the gas-phase dissociation InMe2(dmae) → InMe(dmae) + CH3, dmae: 2-dimethylaminoethoxo
functional: r2SCAN-D4//ωB97X-D3(BJ)
remark: not checked against measurements
bond dissociation energy at 0 K: 2.46 eV

sulfur atom adsorbed on an amorphous Al<sub>2</sub>O<sub>3</sub> film surface with 7.2 × 10¹⁴ OH/cm², 0.90/nm² coverage
functional: RPBE-D3//r2SCAN+rVV10
remark: not checked against measurements; one small patch, and a learned potential made the glass; the surface is metastable, as it has a lower form; at best metastable, as a reacted form is lower in r2SCAN+rVV10
adsorption energy, defined as E(adsorbate/surface) − E(surface) − E(free adsorbate): -1.53 eV

non-crystalline Ga-Zn oxide of metal composition Ga:Zn = 5:1, Zn atom (bonded to 4 O; to 5 O without the defect; 2.43 Å from the defect) at interstitial H (charge +1; as a hydroxyl; nearest metals Ga at 2.3 Å, Ga at 2.4 Å, Zn at 2.4 Å, Ga at 2.7 Å and Ga at 2.8 Å)
functional: DFT (r2SCAN)
remark: such values missed their lab check; a learned potential made the glass
C_Q (e²qQ/h) of ⁶⁷Zn: -20.8 MHz
EFG tensor asymmetry: 0.36

reaction Mo(CH2CHCH2)Cp(CO)2(g) + 3 CH3OH(g) → Mo(s) + 8/3 CH3CHCH2(g) + 3 HCHO(g) + 2 CO(g)
functional: rev-vdW-DF2
remark: this method missed its lab check, putting depositions too far uphill
electronic reaction energy ΔE<sub>r</sub>: 4.05 eV
free energy of reaction, ΔG<sub>r</sub>, at 200 °C and a partial pressure of 1 bar for each gas: 0.70 eV
free energy of reaction, ΔG<sub>r</sub>, at 300 °C and a partial pressure of 1 bar for each gas: 0.10 eV
free energy of reaction, ΔG<sub>r</sub>, at 400 °C and a partial pressure of 1 bar for each gas: -0.50 eV

ordered Hf<sub>0.5</sub>Zr<sub>0.5</sub>O<sub>2</sub> in #7, O–O complex (O<sub>i</sub>–O<sub>i</sub>), polar orthorhombic phase, Hf and Zr in alternate (001) planes, charge -1, spin 1/2, about C1 symmetry, nucleus: O with 1 O at 2.01 Å, 2 Hf at 2.06 to 2.46 Å and 1 Zr at 2.10 Å, part of the defect and with the most spin
functional: PBEsol on HSE06 geometries
remark: this charge is never the stable one
isotropic ¹⁷O HFCC: -40.0 MHz
¹⁷O anisotropic hfi parameter (A∥ − a)/2: -75.0 MHz
e²qQ/h for ¹⁷O: -6.63 MHz
net spin within the atom's Voronoi cell: 0.470 electrons

zinc blende AlN doped with 27.1% Sc on the cation sites, fully relaxed, single Al<sub>35</sub>Sc<sub>13</sub>N<sub>48</sub> SQS
functional: r2SCAN+rVV10
a-axis length: 4.500 Å

adsorbed CH<sub>3</sub>CCH on Al-terminated Al<sub>3</sub>Ta(110)
functional: detailed balance with unit sticking on RPBE//rev-vdW-DF2
remark: the same calculation in rev-vdW-DF2 missed its lab check on binding energies
log10 k<sub>des</sub> (s⁻¹) at 200 °C: 7.9
log10 k<sub>des</sub> (s⁻¹) at 300 °C: 9.5
log10 k<sub>des</sub> (s⁻¹) at 400 °C: 10.6

Si<sub>3</sub>N<sub>4</sub>(0001) (β phase) covered by NH<sub>2</sub> at 6.0 per nm² and NH at 6.0 per nm², etch step (*N)2SiF2 + Cl2(g) → (*N)SiClF2 + *NCl (Cl2 breaking the Si-N back bond; once the site has reacted with 1 HF; the site also has a dative bond to *NH2), A = 1.50 nm² per surface cell
functional: transition-state theory on r2SCAN+rVV10
remark: this method missed its lab check on barriers; a higher saddle may lie on the way; a lower path may exist
log10(rate/s⁻¹) per free site, from the gas at 1 Torr and 25 °C: -12.8
log10(rate/s⁻¹) per free site, from the gas at 1 Torr and 250 °C: -6.4
log10(rate/s⁻¹) per free site, from the gas at 1 Torr and 600 °C: -2.8
log10(k/s⁻¹) from the adsorbed state at 25 °C: -11.6
log10(k/s⁻¹) from the adsorbed state at 250 °C: -1.3
log10(k/s⁻¹) from the adsorbed state at 600 °C: 4.2

gas-phase dissociative ionization e⁻ + Mg(OEt) → Mg + OEt⁺ (rearranged) + 2 e⁻
functional: ωB97M-V//ωB97X-D3(BJ)
remark: not checked against measurements; unsure, as CCSD(T) disagrees
thermochemical threshold at 0 K: 8.48 eV

amorphous In-Ga-Zn oxide (In:Ga:Zn = 3:1:1), In atom (bonded to 6 O; 3.17 Å from the defect) at interstitial H (charge -1; as H on metal; nearest metals Ga at 1.6 Å, Ga at 2.1 Å, Ga at 3.1 Å, In at 3.2 Å and In at 3.2 Å)
functional: DFT (r2SCAN)
remark: not checked against measurements; a learned potential made the glass; usually not the lowest form at this charge; without the cell's charged background, about 0.2 eV higher per unit of positive charge; with the core hole its sign may differ
initial-state contribution to the In 1s binding energy shift from the average over In atoms in the defect-free film: 0.08 eV
defect-induced initial-state shift in the In 1s binding energy of the same atom: 0.02 eV

dissociation of HONO⁻ into N(OH) and O⁻ in the gas phase, parent molecule: nitrous acid
functional: ωB97M-V//ωB97X-D3(BJ)
remark: not checked against measurements
energy change on dissociation at 0 K: 4.35 eV

otherwise H-covered diamond(001)-2×1, reaction CH3* → CH2* + H* (decomposition of an adsorbed fragment; the group's H moves to a surface C atom that is bonded to its site) at the two atoms of one dimer (C-CH3 and bare C), 1.01 nm² cell
functional: r2SCAN+rVV10
Bader partial charge of the reacting hydrogen atom at the transition state: 0.09 e